Calculated properties

| Formula | Symmetry | System | Functional | Remark | Result |
|---|---|---|---|---|---|
| TiMnRuSn(1 1 0) surface | F-43m, no. 216 | 6.5 Å thick film | r²SCAN | doubtful: it includes the strain energy of another functional's geometry | surface energy γ 1.24 J m⁻² |
| CaBiO₂I | Cmcm, no. 63 | - | SevenNet-l3i5 (machine-learned potential) | - | formation enthalpy -1.86 eV atom⁻¹ |